Calculated properties

When Ag₄In₂SnSb (Pmm2, #25) is calculated with PBE, the lattice parameter along the a axis is 4.532 Å, the b is 6.129 Å and the unit cell dimension c is 6.540 Å. We ran PBE on TaMoSSe3 (P3m1) (remark: doubtful) and found that its density of states within about 0.4 eV of the Fermi energy is 0.373 states/eV per atom.